{"compound": "SiGe", "system": "Be migration by the interstitial mechanism, ordered zinc-blende, charge +2", "method": "r2SCAN meta-GGA", "migration barrier in all three dimensions [eV]": 0.08}
{"compound": "AlN (aluminum nitride)", "space_group": "F-43m, no. 216", "system": "vacancy-mediated nitrogen self-diffusion, ion charge: -3, path: the easiest", "method": "HSE06 on a learned potential's paths", "migration barrier [eV]": 3.05}
{"compound": "ordered Mg0.5Zn0.5Se", "space_group": "P-4m2, no. 115", "system": "diffusion of interstitial selenium, path: the easiest", "method": "r²SCAN+rVV10 on a learned potential's paths", "migration barrier [eV]": 0.39}
{"compound": "ZrO2", "system": "Ge migration by the vacancy mechanism, monoclinic, on Zr's site, paired with a vacancy of Zr, charge -4", "method": "RPA+ on HSE06's orbitals", "remark": "this method missed its lab check", "migration energy E_m parallel to [0 0 1] [eV]": 2.74}
{"compound": "monoclinic strontium chromate", "system": "vacancy-mediated strontium self-diffusion, ion charge: 2, path: the easiest", "method": "HSE06 on a learned potential's paths", "migration barrier [eV]": 1.78}
{"compound": "orthorhombic disilicon dinitride oxide", "system": "diffusion of interstitial carbon, q = 0", "method": "CCSD(T) embedded in RPA+", "remark": "At the highest saddle the closed shell isn't the lowest electronic state; this method missed its lab check", "migration barrier in all three dimensions [eV]": 3.66}
{"compound": "GaN", "system": "Ti migration by the interstitial mechanism, wurtzite, charge +2, unpaired electrons: 2", "method": "HSE06 hybrid DFT", "remark": "If the spin changes on the way, to 0 unpaired electrons, the barrier in r2SCAN could be as low as 1.26 eV; If the spin changes on the way, to 0 unpaired electrons, the barrier in HSE06 could be as low as 1.52 eV; this method missed its lab check", "migration barrier in the (0 0 1) plane [eV]": 2.09}
{"compound": "Si3N4", "space_group": "P63/m", "system": "As migration by the interstitial mechanism, β-phase, charge -1", "method": "r2SCAN meta-GGA", "E_mig along [0 0 1] [eV]": 0.38}